Computed values

- Mo4Se3Te5 (Pm), +1% uniaxial strain along [010]: rVV10 (remark: doubtful: the average over energy may be far from the value at the Fermi level itself, and can even change the other way) density of states within about 0.4 eV of the Fermi energy 0.370 states/eV per atom
- intermetallic HfFe6Ga6 (Immm): LDA density of states within about 0.4 eV of the Fermi energy 0.688 states/eV per atom, spin polarization around the Fermi energy -27.60 %, largest on-site spin moment 1.601 μB